Crystal & Case & Method & Remark & Hole injection barrier at the electrode to which the polarization points [eV] \\
\hline
a shorted capacitor of polar (Pca21) HfO2 (001) between Pt(111) electrodes & 8 cation planes thick, fcc Pt strained to fit the film, abrupt single-domain model, polarization counted from cubic fluorite & PBEsol with a finer k-mesh on r2SCAN+rVV10 geometries & the same calculation in HSE06 missed its lab check; the electrode is strained by up to 6.2%; an electrode reconstructed & 1.26 \\
ferroelectric Pca2_1 ZrO$_{2}$(001) film sandwiched between Ir(111) electrodes under short-circuit conditions & 8 cation planes thick, fcc Ir strained to fit the film, abrupt single-domain model, polarization counted from cubic fluorite & PBEsol on r2SCAN+rVV10 geometries & the same calculation in HSE06 missed its lab check; the electrode is strained by up to 6.2% & 1.70 \\
ferroelectric Pca2_1 HfO$_{2}$(001) film sandwiched between B-terminated ZrB$_{2}$(0001) electrodes under short-circuit conditions & 8 cation planes thick, AlB2-type ZrB2 strained to fit the film, abrupt single-domain model, polarization counted from cubic fluorite & PBEsol with a finer k-mesh on r2SCAN+rVV10 geometries & the same calculation in HSE06 missed its lab check & 1.37 \\
ferroelectric orthorhombic (Pca2_1) ZrO$_{2}$(001) sandwiched between short-circuited Co-terminated CoSi$_{2}$(001) electrodes & 8 cation planes thick, fluorite-type CoSi2 strained to fit the film, abrupt single-domain model, polarization counted from cubic fluorite & self-consistent HSE06 on r2SCAN+rVV10 geometries & the same calculation in HSE06 missed its lab check; sensitive to the k-mesh; a hybrid is unreliable in the metal & 2.19 \\